In$_2$Ga$_3$NAs$_4$ [R3m, #160], +2% equibiaxial strain in (0001) by HSE06 -> total energy per atom referenced to zero strain 9.094 meV atom⁻¹, average in-plane stress (tensile positive) 3.131 GPa
YAlF$_6$ [Fm$\bar{3}$m, #225] by PBEsol (remark: without LO-TO splitting) -> ω$_{max}$(Γ) 649 1/cm
CdSnO3 [R3c] by LDA -> cell volume per atom 12.1 Å^3/atom
Mg$_3$HgS$_4$ [Cmmm, #65] by AK13 (remark: doubtful) -> hole effective mass (harmonic mean over directions) 0.615 m₀
Y$_2$Cu$_2$Ga [Cmmm, #65] by HSE06 (remark: without LO-TO splitting) -> ω$_{max}$(Γ) 203 1/cm
ZrTi2Se6 [P-3m1] by rVV10 -> cell volume per atom 23.6 Å^3/atom
Y$_5$AlSb$_6$ [R3, #146] by PBEsol -> cell volume per atom 34.4 Å^3/atom
La$_2$PdCuGe$_2$ [P$\bar{6}$m2, #187] by MS-PBEl -> average DOS within approximately ±0.2 eV of the Fermi level 0.531 states/eV per atom
Ge$_3$Sn$_4$ [R3m, #160] by r²SCAN -> volumetric mass density 5.510 g/cm3, average nearest-neighbor distance 2.634 Å, a 4.383 Å, lattice parameter c 75.28 Å, mean Sn-site bond distance (CN = 4) 2.734 Å
tin monosulfide [Cmc2$_1$, #36], -4.5% biaxial (001) strain at constant perpendicular cell length by LDA (VWN) -> calculated direct band gap 0.833 eV [experiment: unstrained SnS (orthorhombic, Pnma): smallest direct gap = 1.3 eV (approximate)]
ZrRhAu$_2$ [P4/mmm, #123] by HISS -> average DOS within approximately ±0.2 eV of the Fermi level 0.672 states/eV per atom, Fermi-surface average of v$_F$ 3.368 10⁵ m/s
Ta$_3$RuN$_4$ [P$\bar{6}$m2, #187] by PET-MAD-S 1.6 (machine-learned potential) (remark: without LO-TO splitting) -> ω$_{max}$(Γ) 796 1/cm
Al$_2$BiSbTe$_4$ [P2/m, #10], external pressure of 2 GPa by PBEsol -> average DOS within approximately ±0.2 eV of the Fermi level 0.438 states/eV per atom
LiIrS$_2$ [P$\bar{3}$m1, #164] by rev-vdW-DF2 (remark: doubtful) -> electron effective mass m* 0.43 m₀
ZnPd$_5$As [P4/mmm, #123] by SCAN (remark: doubtful: it includes the strain energy of another functional's geometry) -> ΔH$_f$ -0.46 eV per atom
BaRh$_3$Al$_2$ [P6/mmm, #191] by SOGGA -> ΔH$_f$ -0.61 eV per atom